{"compound": "tetradymite-type Sb2SeTe2", "space_group": "R-3m", "system": "As substituting for Sb, 7.14% As", "method": "rev-vdW-DF2", "theoretical energy gap between occupied and unoccupied states [eV]": 0.088}
{"compound": "SrLaGa2", "space_group": "P21/m", "system": "(010) surface, 8.7 Å film", "method": "r2SCAN meta-GGA", "WF [eV]": 2.8}
{"compound": "KLi2LuSb2", "space_group": "P-3m1", "method": "r²SCAN+rVV10", "theoretical largest eigenvalue gap in the neighborhood of the Fermi level [eV]": 0.905, "theoretical energy gap between occupied and unoccupied states [eV]": 0.905}
{"compound": "Pb₇S₂Se₂Te₃", "space_group": "#2", "method": "r2SCAN meta-GGA", "cell volume per atom [Å^3/atom]": 31}
{"compound": "AuAg4Al", "space_group": "Cmmm", "method": "WC", "ΔHf [eV atom⁻¹]": -0.1}
{"compound": "(110)-oriented IrO₄Ru surface", "space_group": "#109", "system": "11.2 Å film", "method": "HSE06 hybrid DFT", "theoretical electronic band gap [eV]": 0.0}
{"compound": "(001)-oriented Au₃GaSn surface", "space_group": "#11", "system": "8.6 Å film", "method": "r2SCAN meta-GGA", "theoretical electronic band gap [eV]": 0.0}
{"compound": "(010)-oriented CdPb₂SeTe₂ surface", "space_group": "#44", "system": "12.4 Å film", "method": "MS-PBEl", "electron affinity [eV]": 4.0}